Computed values

delafossite silver indium oxide (11-20) surface, AgInO2 termination above AgInO2, from the bulk band edges
functional: r2SCAN meta-GGA
CBM depth below vacuum: 4.42 eV

Nd2CoMnO6 [P21/c], (10-1) surface, ending in O over O, O and Nd2CoMn, from the bulk band edges
functional: HSE06 hybrid DFT
remark: 4f levels left out
CBM depth below vacuum: 3.61 eV

Sr2Ca2As2O [I4/mmm], (110) surface, ending in half a plane of Ca over Sr2As2O, from the bulk band edges
functional: r2SCAN+rVV10
CBM depth below vacuum: 1.13 eV

Ag2 S1 Sn1 Te2 (110) surface [#36], SnTeS termination above Ag, from the bulk band edges
functional: r2SCAN+rVV10
CBM depth below vacuum: 5.05 eV

C8H10Cl2MnN4O2 [C2/c], (100) surface, ending in H over C, from the bulk band edges
functional: HSE06 hybrid DFT
CBM depth below vacuum: 2.57 eV

Ca1 Ir2 O6 (0001) surface [#162], a half layer of Ca termination above 3 O, from the bulk band edges
functional: r2SCAN meta-GGA
CBM depth below vacuum: 5.70 eV

MgCl2·H2O (102) surface [#62], a half layer of Cl termination above Cl, from the bulk band edges
functional: HSE06 hybrid DFT
CBM depth below vacuum: 1.86 eV

tantala (100) surface [#12], O termination above TaO, from the bulk band edges
functional: HSE06 hybrid DFT
CBM depth below vacuum: 4.12 eV
observed: Ta2O5 (phase not stated): electron affinity 3.3 eV

Sc2VO4(AsO4) [I-4m2], (100) surface, ending in 2 O over Sc2VO4As, from the bulk band edges
functional: r2SCAN meta-GGA
CBM depth below vacuum: 4.69 eV

Mg(ClO4)2·2H2O (100) surface [#12], O termination above O and 2 H, from the bulk band edges
functional: HSE06 hybrid DFT
CBM depth below vacuum: 1.53 eV

RuSbAs [Pmn21], (011) surface, ending in half a plane of Sb over Sb and Ru, from the bulk band edges
functional: r2SCAN meta-GGA
CBM depth below vacuum: 4.46 eV

Ag2 Al2 Se1 Te3 (110) surface [#5], Se termination above Al, from the bulk band edges
functional: r2SCAN+rVV10
CBM depth below vacuum: 3.92 eV

huntite-type neodymium ferroborate (11-23) surface, O termination above 2 O, O and Nd, from the bulk band edges
functional: HSE06 hybrid DFT
remark: 4f levels left out
CBM depth below vacuum: 4.01 eV

As1 Cd1 P1 (011) surface [#24], a half layer of Cd termination above As, from the bulk band edges
functional: HSE06 hybrid DFT
CBM depth below vacuum: 3.19 eV

Ag2 Ba1 Te2 (210) surface [#62], Te termination above Te and Ba, from the bulk band edges
functional: r2SCAN+rVV10
CBM depth below vacuum: 3.50 eV

ordered Ga0.875Al0.125P (110) surface [#216], Ga4P4 termination above Ga3AlP4, from the bulk band edges
functional: r2SCAN meta-GGA
CBM depth below vacuum: 3.74 eV

ordered WSe0.5S1.5 (0001) surface [#187], S termination above W, S, S, W, S and S, from the bulk band edges
functional: HSE06 hybrid DFT
CBM depth below vacuum: 3.99 eV

Ba2 Nb1 O6 Tb1 (001) surface [#87], TbNbO4 termination above O, from the bulk band edges
functional: r2SCAN meta-GGA
remark: 4f levels left out
CBM depth below vacuum: 1.97 eV

Mg3 O11 Ta6 (01-11) surface [#164], Mg termination above Ta, from the bulk band edges
functional: r2SCAN meta-GGA
CBM depth below vacuum: 1.53 eV

bismuth scandate (010) surface [#12], BiScO3 termination above BiScO3, from the bulk band edges
functional: r2SCAN meta-GGA
CBM depth below vacuum: 2.30 eV

In2Te5(I) [Cc], (001) surface, ending in Te over Te and In, from the bulk band edges
functional: r2SCAN+rVV10
CBM depth below vacuum: 4.12 eV

titanium(IV) sulfide (0001) surface [#166], S termination above Ti, from the bulk band edges
functional: r2SCAN+rVV10
CBM depth below vacuum: 5.92 eV

C13H13AgN4O3S [P-1], (-111) surface, ending in half a plane of H over CH, from the bulk band edges
functional: r2SCAN+rVV10
CBM depth below vacuum: 3.54 eV

F4 Na2 Pd1 (11-1) surface [#14], F termination above F and F, from the bulk band edges
functional: r2SCAN meta-GGA
CBM depth below vacuum: 4.11 eV